formula	system	functional	Hirshfeld charge on V [e]	Hirshfeld charge on each isocyanato ligand [e]	Hirshfeld spin population on the V atom	Hirshfeld spin population on each isocyanato ligand
gaseous V(NCO)4	name: tetrakis(isocyanato)vanadium	ωB97X-D3(BJ)	0.66	-0.16	0.85	0.04